DFT results

Y5Si3 in P63/mcm, r2SCAN structure
functional: PBEsol + Boltzmann transport with a constant mean free path
remark: the same calculation in r2SCAN missed its lab check
initial slope dρ_H/dB of the ordinary Hall resistivity for B ∥ a at 295 K (negative if electron-like): -7.10 ×10⁻¹⁰ m³/C
initial slope dρ_H/dB of the ordinary Hall resistivity at 295 K for B ∥ c (negative if electron-like): -31.4 ×10⁻¹⁰ m³/C
ordinary ⟨RH⟩ (295 K, B → 0, orientation average): -15.2 ×10⁻¹⁰ m³/C

alpha-Al2O3 in R-3c, interstitial O next to interstitial O, charge +1, spin 1/2, about C1 symmetry, nucleus: Al with 5 O at 1.77 to 2.11 Å, 2.48 Å from the atom with the most spin
functional: HSE06 hybrid DFT
remark: the isotropic part lacks core polarization
isotropic ²⁷Al HFCC: -2.23 MHz
b(²⁷Al) = (A∥ − A_iso)/2: 0.85 MHz